Calculated properties

Pt8Al2Si (P-1), Ag substituting for Pt (10-fold site), 1 in 24
functional: mBEEF
remark: doubtful: it includes the strain energy of another functional's geometry
substitutional energy: 0.57 eV